Computed values

MnTl2GeTe4 (I-42m, No. 121)
functional: r2SCAN+rVV10
electron effective mass: 0.36 m_0

Ti2CoAg2S6 (C2/m, No. 12)
functional: r²SCAN
electron effective mass: 1.50 m_0